Simulation summary

LaAg2Si2 (I4/mmm), (100) surface, 6.4 Å film by PBEsol → surface energy σ 1.47 J/m^2
(100)-oriented orthorhombic Pb3Sn2SeTe4 surface (Imm2), 6.7 Å thin film by r²SCAN+rVV10 → surface energy σ 0.60 J/m^2
(110)-oriented orthorhombic AgInHfS3 surface (Cmcm), 10.5 Å thin film by BLYP (remark: doubtful: it includes the strain energy of another functional's geometry) → surface energy σ 0.28 J/m^2
SrCa5Zn6 (Cmmm), (010) surface, 7.8 Å film by BEEF-vdW (remark: doubtful: it includes the strain energy of another functional's geometry) → surface energy σ 0.71 J/m^2